Computed values

optB88-vdW predicts that HfNi4Si2 (P4_2/mnm) has a mean density of states in a window of roughly ±0.4 eV centred on E_F of 0.742 states/eV per atom.

WC gives neutral V(Ge) in Li2CdGe (Fm-3m) (32-atom cell) (remark: doubtful) a mean density of states in a window of roughly ±0.4 eV centred on E_F of 0.296 states/eV per atom.

r2SCAN predicts that a neutral Zn vacancy in ScZn2 (P6/mmm) (36-atom cell) has a mean density of states in a window of roughly ±0.4 eV centred on E_F of 0.650 states/eV per atom.

PBEsol gives neutral Ag(Ga) in Pt2AgGa (P4/mmm) (32-atom cell) a mean density of states in a window of roughly ±0.4 eV centred on E_F of 0.268 states/eV per atom.

r2SCAN+SOC predicts that neutral V(Zr) in HfZrTaSi6 (P2) (36-atom cell) has a mean density of states in a window of roughly ±0.4 eV centred on E_F of 0.314 states/eV per atom.

PBEsol predicts that SrMg4Y3 (P4/mmm) has a mean density of states in a window of roughly ±0.4 eV centred on E_F of 1.020 states/eV per atom.

LDA gives a neutral N vacancy in Y4CNS2 (P-3m1) (32-atom cell) a mean density of states in a window of roughly ±0.4 eV centred on E_F of 0.301 states/eV per atom.

PBEsol predicts that Ni(Co) in La5CoSn (P4/mmm) (1 in 4) has a mean density of states in a window of roughly ±0.4 eV centred on E_F of 1.195 states/eV per atom.

LDA gives Ag2ZnF5 (Cmcm) a mean density of states in a window of roughly ±0.4 eV centred on E_F of 0.527 states/eV per atom.

HSEsol gives Cd(Mg) in Mg2YPd5 (I4/mmm) (1 in 8) a mean density of states in a window of roughly ±0.4 eV centred on E_F of 0.267 states/eV per atom.

r2SCAN-L gives Ge3SiC (Cm) a mean density of states in a window of roughly ±0.4 eV centred on E_F of 0.046 states/eV per atom.

BEEF-vdW gives Na(Nb) in rock-salt NbC (1 in 16) a mean density of states in a window of roughly ±0.4 eV centred on E_F of 0.367 states/eV per atom.

WC gives HfZrCGe (P-6m2) a mean density of states in a window of roughly ±0.4 eV centred on E_F of 0.361 states/eV per atom.

r2SCAN gives Ge(As) (site 2 of 2) in B3N2As (P3m1) (1 in 8) a mean density of states in a window of roughly ±0.4 eV centred on E_F of 0.074 states/eV per atom.

LDA predicts that As(S) (site 2 of 4) in Mo3SnS4Se4 (P3m1) (1 in 12) has a mean density of states in a window of roughly ±0.4 eV centred on E_F of 0.233 states/eV per atom.

r2SCAN gives IrPd3In4 (P4/mmm) a mean density of states in a window of roughly ±0.4 eV centred on E_F of 0.309 states/eV per atom.

HSE06 gives Ru3Rh2CoAl6 (Immm) a mean density of states in a window of roughly ±0.4 eV centred on E_F of 0.229 states/eV per atom.

optB88-vdW gives ordered TaWSe3.5Te0.5 (Pm) a mean density of states in a window of roughly ±0.4 eV centred on E_F of 0.475 states/eV per atom.

PBEsol gives TaW2Mo3C3 (Cm) a mean density of states in a window of roughly ±0.4 eV centred on E_F of 0.458 states/eV per atom.

HSE12s predicts that Co(Ni) in Ru2NiCuAl4 (Cm) (1 in 4) has a mean density of states in a window of roughly ±0.4 eV centred on E_F of 0.241 states/eV per atom.

PBEsol gives Cl(O) in La5B2N4O2 (P-1) (1 in 4) a mean density of states in a window of roughly ±0.4 eV centred on E_F of 0.266 states/eV per atom.

r2SCAN predicts that Ca3Pd9B2Ge (P-3) has a mean density of states in a window of roughly ±0.4 eV centred on E_F of 0.321 states/eV per atom.

LDA predicts that TaRh6Pt5 (Cmmm) has a mean density of states in a window of roughly ±0.4 eV centred on E_F of 1.186 states/eV per atom.

PBEsol predicts that a neutral B-on-C antisite in UB2C (Pmma) (32-atom cell) has a mean density of states in a window of roughly ±0.4 eV centred on E_F of 0.997 states/eV per atom and a near-E_F spin polarization of 10.05 %.

HSE06 predicts that V substituting for Ta (site 2 of 2) in Ta2NbWSi8 (P2/m) (1 in 8) has a mean density of states in a window of roughly ±0.4 eV centred on E_F of 0.197 states/eV per atom.

r2SCAN+SOC gives neutral V(Nb) (site 1 of 2) in Ta3Nb2TiC6 (P1) (24-atom cell) a mean density of states in a window of roughly ±0.4 eV centred on E_F of 0.256 states/eV per atom.

WC gives Co(Cu) in AgCuAl6 (Fm-3m) (1 in 4) a mean density of states in a window of roughly ±0.4 eV centred on E_F of 0.402 states/eV per atom.

PBEsol predicts that neutral V(N) (site 3 of 6) in ordered Ga2.5Al1.5N3As (P3m1) (48-atom cell) has a mean density of states in a window of roughly ±0.4 eV centred on E_F of 0.187 states/eV per atom.

MS0 predicts that TiTaNb2Co8 (P-4m2) has a mean density of states in a window of roughly ±0.4 eV centred on E_F of 0.860 states/eV per atom and a near-E_F spin polarization of 35.87 %.

PBEsol gives N(O) (next to 2 Nb and 1 V) in VNbO4 (P2/c) (1 in 16) a mean density of states in a window of roughly ±0.4 eV centred on E_F of 0.465 states/eV per atom, a near-E_F spin polarization of 92.04 %, a total spin magnetic moment of the cell of 7 μB and a maximum spin magnetic moment on a single atom of 1.385 μB.

r2SCAN predicts that neutral Ag(Cr) in Cr4AgZnS8 (I-4m2) (28-atom cell) has a mean density of states in a window of roughly ±0.4 eV centred on E_F of 0.357 states/eV per atom, a near-E_F spin polarization of 41.75 %, a total spin magnetic moment of the cell of 17.96 μB and a maximum spin magnetic moment on a single atom of 2.977 μB.

PBEsol gives a neutral Co vacancy (next to 10 Co and 2 V) in VCo7 (Fm-3m) (32-atom cell) (remark: doubtful) a mean density of states in a window of roughly ±0.4 eV centred on E_F of 1.250 states/eV per atom, a near-E_F spin polarization of -37.63 %, a total spin magnetic moment of the cell of 30.93 μB and a maximum spin magnetic moment on a single atom of 1.685 μB.